compound & space group & functional & ρ × λ (worst axis) [×10⁻¹⁶ Ω m²] \\
\hline
Y$_{4}$CuC$_{2}$S & P$\bar{6}$m2 & r2SCAN & 96.3 \\
NiPtGa & Pnma & r2SCAN & 29.7 \\
TiCu$_{3}$Ga & Cmcm & r2SCAN & 21.3 \\
SrCa$_{2}$PdPt$_{8}$ & R$\bar{3}$m & r2SCAN & 34.7 \\